DFT results

AM05 gives MnFe2Ni (P4/mmm) (ε_biax = +1.6% in the (001) plane) (remark: doubtful) a near-Fermi-level density of states (DOS, window half-width ≈ 0.2 eV) of 1.073 states/eV per atom, an average v_F of 3.007 10⁵ m/s, a spin polarisation in the vicinity of the Fermi level of 9.85 % and a maximum spin magnetic moment on a single atom of 1.863 Bohr magnetons.
WC gives Cs2MgSnTe4 (I-42m) a cell volume per atom of 37.6 Å^3/atom.